1. ordered WGe₀.₅Si₁.₅ (No. 129): r2SCAN DOS within ~0.4 eV of E_F 0.127 states/eV per atom
2. BaSrPd₂Si₂Ge₄ (No. 38): TPSS DOS within ~0.4 eV of E_F 0.353 states/eV per atom
3. V2STe3 (P-3m1): LDA+SOC DOS within ~0.4 eV of E_F 0.761 states/eV per atom, maximum spin magnetic moment on a single atom 0.692 Bohr magnetons, maximum on-site orbital magnetic moment (absolute value) 0.040 Bohr magnetons
4. Fe₄AlGe₃ (No. 229): HSE06 DOS within ~0.4 eV of E_F 0.173 states/eV per atom, modulus of rigidity (Hill average) 106.3 GPa, Hill-averaged Young's modulus 276.1 GPa, max. Γ phonon freq. (computed cell) 377.9 cm^-1, Voigt-Reuss-Hill Poisson ratio ν_VRH 0.299, longitudinal wave speed c_L in a polycrystal 6.532 km/s
5. Re4S3Se5 (P3m1): rVV10 DOS within ~0.4 eV of E_F 0.882 states/eV per atom, modulus of rigidity (Hill average) 21.40 GPa, Hill-averaged Young's modulus 55.56 GPa, C11 94.26 GPa, C12 12.91 GPa, C13 34.32 GPa
6. Fe₃GaSi₂ (No. 191): TM DOS within ~0.4 eV of E_F 0.443 states/eV per atom, maximum spin magnetic moment on a single atom 1.636 Bohr magnetons
7. ordered Ta₀.₅Nb₂.₅V₂ (No. 38): HSE12 (remark: doubtful: it relaxed to a cell whose proportions differ from the given one's by over 8%) DOS within ~0.4 eV of E_F 0.962 states/eV per atom, mixing energy relative to Ta₃V₂ and Nb₃V₂ in the I4/mmm structure 1.981 meV/atom
8. La₃Te₂S (No. 12): BEEF-vdW DOS within ~0.4 eV of E_F 0.828 states/eV per atom